| crystal | space group | case | theory | remark | formation enthalpy [eV atom⁻¹] | measured |
|---|---|---|---|---|---|---|
| SrLiP | P6₃/mmc | - | DFT (r2SCAN) | - | -1.16 | - |
| Ti₃Nb₃Pd₂ | R32 | - | hybrid DFT (HSE06) | doubtful: it includes the strain energy of another functional's geometry | -0.33 | - |
| IrRuNi₄Al₆ | I4mm | - | DFT-PBEsol | - | -0.71 | - |
| CoIrSi | P6₃/mmc | - | SevenNet-l3i5 (machine-learned potential) | - | -0.37 | - |
| In₂Al₅As₆Bi | R3m | - | DFT-PBEsol | - | -0.26 | - |
| CaTiIrAl | P4/nmm | - | hybrid DFT (HSE06) | doubtful: it includes the strain energy of another functional's geometry | -0.41 | - |
| MoGe₂ | P6₂22 | - | DFT (LDA) | - | -0.21 | - |
| Co₇Ge | Pmm2 | - | MACE-MPA-0 (machine-learned potential) | - | -0.03 | - |
| V₄FeS₄ | I4/m | - | mBEEF | doubtful: it includes the strain energy of another functional's geometry | -0.84 | - |
| Mn3Al2B2 | Cmmm | spins ferromagnetic | DFT (LDA) | doubtful: it includes the strain energy of another functional's geometry | -0.44 | - |
| Pt₇Ag₄ | C2/m | - | OFR2 | doubtful: it includes the strain energy of another functional's geometry | -0.02 | - |
| Sn3Se2Te4 | P-6m2 | - | r²SCAN+rVV10 | - | -0.04 | - |
| Ti₅Mg₄ | I4/mmm | - | MACE-MPA-0 (machine-learned potential) | - | 0.18 | - |
| ZrCo₆Ge₆ | P6/mmm | - | PET-OMat-S (machine-learned potential) | - | -0.34 | - |
| Pb₅ZnSe₆ | C2/m | - | DFT (r2SCAN) | - | -0.62 | - |
| HfTi₇B₄N₄ | Cm | - | DFT-PBEsol | - | -1.46 | - |
| Si₂Te₃ | P3̄1m | - | rev-vdW-DF2 | - | 0.02 | Si2Te3 (P-31c): formation enthalpy = -18.6 kcal/mol (298 K) |
| Ba2BiInS5 | Cmc21 | - | PET-OMat-S (machine-learned potential) | - | -1.26 | - |
| LaGdO3 | P2/c | - | DFT-PBEsol | - | -3.49 | - |
| BaGeAs₂O₈ | C2/m | - | revTPSS | doubtful: it includes the strain energy of another functional's geometry | -1.72 | - |
| RbCl₃ | R3̄m | - | vdW-DF-cx | - | -1.28 | - |
| Hf₂CoCu₃Al₂ | P3m1 | - | MACE-MPA-0 (machine-learned potential) | - | -0.38 | - |
| CoIrAgCu | Pmm2 | - | r²SCAN+rVV10 | - | 0.30 | - |
| Sr₅Bi₂OSe | P4/mmm | - | r²SCAN+rVV10 | - | -1.84 | - |